With hybrid DFT (HSE06), we obtain for Ta3WMoB5O20 (I41md) a computed bandgap of 1.84 eV.
Calculations on CuGd<sub>2</sub>O<sub>4</sub> (I4/mmm) with r2SCAN+U yield a bulk modulus of 157 GPa.
With DFT (r2SCAN), we obtain for CsCl-type AuCs a formation enthalpy of -0.36 eV per atom.
With r2SCAN+rVV10, we obtain for ReO3-type AlF<sub>3</sub> a formation enthalpy of -3.89 eV per atom. In the lab, AlF3 (R-3c) shows a formation enthalpy of -1510.4 kJ/mol, or -3.9136 eV/atom (single crystal, 298.15 K, fluorine combustion calorimetry).